When the reaction O-Hf(NEtMe)3* + H2O → O-Hf(NEtMe)2(OH)* + HNEtMe (co-reactant's ligand exchange; following O-H* + Hf(NEtMe)4 → O-Hf(NEtMe)3* + HNEtMe; the grafted Hf is bonded to one O and one OH of the surface) on amorphous Ta2O5 surface with an OH density of 4.7 nm⁻² (periodic surface cell, 1.27 nm²) is calculated with r2SCAN+rVV10 (remark: one patch of a glass that a learned potential made), the length of the new Hf-O bond in the product is 1.97 Å.
We ran r2SCAN+rVV10 on the reaction O-HfCl2(OH)* + H2O → O-HfCl(OH)2* + HCl (co-reactant's ligand exchange; following O-H* + HfCl4 → O-HfCl3* + HCl and then O-HfCl3* + H2O → O-HfCl2(OH)* + HCl; the grafted Hf is bonded to one O and one OH of the surface) on alpha-cristobalite SiO2 (101) surface, single silanol coverage 4.9 /nm² (periodic surface cell, 1.63 nm²) and found that its length of the new Hf-O bond in the product is 1.89 Å.
When the reaction HfCp(OMe)3 → Hf(C5H5)(OMe)2* + OMe* (HfCp(OMe)3 = (cyclopentadienyl)trimethoxohafnium) on amorphous TiO2 surface with an OH density of 4.1 nm⁻² (simulation cell cross-section 1.46 nm²) is calculated with r2SCAN+rVV10 (remark: one patch of a glass that a learned potential made), the length of the new Hf-O bond in the product is 2.10 Å and the length of the new O-Ti bond in the product is 1.82 Å.
We ran r2SCAN+rVV10 on the reaction HfI4 → HfI3* + I* on amorphous MoO3, OH coverage 4.1 nm⁻² (native MoOx model) (simulation cell cross-section 1.46 nm²) (remark: one patch of a glass that a learned potential made; the path is probably at a poor site) and found that its length of the new Hf-O bond in the product is 1.97 Å and its length of the new I-Mo bond in the product is 2.71 Å.
We ran r2SCAN+rVV10 on the reaction Hf(NEtMe)4 → Hf(NEtMe)3* + NEtMe* (dissociative adsorption) on bare monoclinic ZrO2(-111) (1.33 nm² cell) and found that its length of the new Hf-O bond in the product is 2.05 Å and its length of the new N-Zr bond in the product is 2.55 Å.
When the reaction O-H* + HfCp2Me2 → O-Hf(C5H5)Me2* + CpH (HfCp2Me2 = bis(cyclopentadienyl)dimethylhafnium) on β-Si3N4(0001) with 6.0 OH/nm² and 6.0 NH/nm² (simulation cell cross-section 1.50 nm²) is calculated with r2SCAN+rVV10 (remark: the slab has a lower form), the length of the new Hf-O bond in the product is 1.97 Å.
We ran r2SCAN+rVV10 on the reaction O-Hf(NMe2)3* + H2O → O-Hf(NMe2)2(OH)* + HNMe2 (co-reactant's ligand exchange; following O-H* + Hf(NMe2)4 → O-Hf(NMe2)3* + HNMe2; the grafted Hf is bonded to two O and one OH of the surface) on hydroxylated m-HfO2(001) (7.6 bridging OH nm⁻²) (periodic surface cell, 1.06 nm²) and found that its length of the new Hf-O bond in the product is 2.30 Å.